Calculated properties

[RPBE//r2SCAN+rVV10] clean Si(001)-(2×1) under −1.5% biaxial strain, neutral Te atom on Si's site, in-plane supercell area 2.29 nm² (remark: r2SCAN+rVV10 missed its lab check; may include the trapping of the dopant's carrier): segregation energy from layer 9 to layer 2, negative if favorable = -1.27 eV, E_seg, 9th → 3rd layer, between dimer rows (negative if favorable) = -0.59 eV